Computed values

DFT-r2SCAN predicts that monoclinic CaLaAl₃O₇ (calcium lanthanum aluminum oxide) in #4 has a mean Bader charge (Ca) of 1.65 e, a mean Bader charge (La) of 2.22 e, a mean Bader charge (Al) of 2.55 e and a mean Bader charge (O) of -1.65 e.
DFT-r2SCAN gives tetragonal LaPd₄Te₂ (lanthanum palladium telluride) in #136 a mean Bader charge (La) of 1.61 e, a mean Bader charge (Pd) of -0.25 e and a mean Bader charge (Te) of -0.30 e.
DFT-r2SCAN gives monoclinic SrTiRuO₆ (strontium titanium ruthenium oxide) in #3 a mean Bader charge (Sr) of 1.71 e, a mean Bader charge (Ti) of 2.32 e, a mean Bader charge (Ru) of 2.27 e and a mean Bader charge (O) of -1.05 e.
DFT-r2SCAN gives tetragonal MgTiPdIn intermetallic in #99 a mean Bader charge (Mg) of 1.54 e, a mean Bader charge (Ti) of 1.18 e, a mean Bader charge (Pd) of -1.75 e and a mean Bader charge (In) of -0.97 e.
DFT-r2SCAN gives orthorhombic Li₃BrCl₂ in #43 a mean Bader charge (Li) of 0.90 e, a mean Bader charge (Br) of -0.89 e and a mean Bader charge (Cl) of -0.91 e.
DFT-r2SCAN predicts that tetragonal Mg₃ZrPt₄ intermetallic in #123 has a mean Bader charge (Mg) of 1.62 e, a mean Bader charge (Zr) of 1.62 e and a mean Bader charge (Pt) of -1.62 e.
DFT-r2SCAN predicts that monoclinic ZnRhF₅ (zinc rhodium fluoride) in #15 has a mean Bader charge (Zn) of 1.57 e, a mean Bader charge (Rh) of 1.72 e and a mean Bader charge (F) of -0.66 e.
DFT-r2SCAN predicts that orthorhombic La₄AgSnO (lanthanum silver tin oxide) in #63 has a mean Bader charge (La) of 1.33 e, a mean Bader charge (Ag) of -1.85 e, a mean Bader charge (Sn) of -2.01 e and a mean Bader charge (O) of -1.45 e.
r2SCAN+rVV10 gives orthorhombic La₂OTe₂ in #72 a mean Bader charge (La) of 1.89 e, a mean Bader charge (O) of -1.36 e and a mean Bader charge (Te) of -1.21 e.
DFT-r2SCAN gives trigonal Tc₂H (technetium hydride) in #164 a mean Bader charge (Tc) of 0.17 e and a mean Bader charge (H) of -0.35 e.
DFT-r2SCAN gives hexagonal Sc₃GaO (scandium gallium oxide) in #194 a mean Bader charge (Sc) of 1.33 e, a mean Bader charge (Ga) of -2.41 e and a mean Bader charge (O) of -1.52 e.
r2SCAN+rVV10 predicts that triclinic C₁₀H₁₂CuN₄O₆S₂ in #2 has a mean Bader charge (Cu) of 1.18 e, a mean Bader charge (C) of 0.70 e, a mean Bader charge (O) of -1.23 e, a mean Bader charge (N) of -1.31 e, a mean Bader charge (H) of 0.32 e and a mean Bader charge (S) of 0.29 e.
DFT-r2SCAN gives trigonal Nb₃VGa₂C₂ (niobium vanadium gallium carbide) in #156 a mean Bader charge (Nb) of 1.25 e, a mean Bader charge (V) of 1.25 e, a mean Bader charge (Ga) of -0.66 e and a mean Bader charge (C) of -1.84 e.
DFT-r2SCAN gives hexagonal HfZrTi intermetallic in #194 a mean Bader charge (Hf) of 0.26 e, a mean Bader charge (Zr) of -0.17 e and a mean Bader charge (Ti) of -0.09 e.
DFT-r2SCAN gives rhombohedral Mg₃PN in #167 a mean Bader charge (Mg) of 1.67 e, a mean Bader charge (P) of -2.48 e and a mean Bader charge (N) of -2.53 e.
DFT-r2SCAN gives orthorhombic ScPdAl intermetallic in #62 a mean Bader charge (Sc) of 1.58 e, a mean Bader charge (Pd) of -2.80 e and a mean Bader charge (Al) of 1.22 e.
DFT-r2SCAN gives LiHfNiAl in F-43m a mean Bader charge (Li) of 0.81 e, a mean Bader charge (Hf) of 1.26 e, a mean Bader charge (Ni) of -2.56 e and a mean Bader charge (Al) of 0.49 e.
DFT-r2SCAN gives tetragonal CeCo₂Ge₂ (cerium cobalt germanide) in #139 a mean Bader charge (Ce) of 1.53 e, a mean Bader charge (Co) of -0.27 e and a mean Bader charge (Ge) of -0.50 e.
r2SCAN+U predicts that monoclinic K₄Na₂Fe(HF₂)₃F₆ in #3 has a mean Bader charge (K) of 0.90 e, a mean Bader charge (Na) of 0.90 e, a mean Bader charge (Fe) of 2.12 e, a mean Bader charge (H) of 0.73 e and a mean Bader charge (F) of -0.81 e.
DFT-r2SCAN predicts that tetragonal BaSn₂ intermetallic in #141 has a mean Bader charge (Ba) of 1.28 e and a mean Bader charge (Sn) of -0.64 e.
r2SCAN+rVV10 predicts that triclinic C₈H₁₆Cl₂N₂OPtS in #2 has a mean Bader charge (Cl) of -0.53 e.
DFT-r2SCAN gives tetragonal Y₂ScP₂ (yttrium scandium phosphide) in #127 a mean Bader charge (Y) of 1.59 e, a mean Bader charge (Sc) of 0.83 e and a mean Bader charge (P) of -2.01 e.
DFT-r2SCAN gives orthorhombic Y₂NiGe₄ (yttrium nickel germanide) in #38 a mean Bader charge (Y) of 1.68 e, a mean Bader charge (Ni) of -0.56 e and a mean Bader charge (Ge) of -0.70 e.
DFT-r2SCAN gives monoclinic Ca₂PaP₃ (calcium protactinium phosphide) in #12 a mean Bader charge (Ca) of 1.46 e, a mean Bader charge (Pa) of 2.03 e and a mean Bader charge (P) of -1.65 e.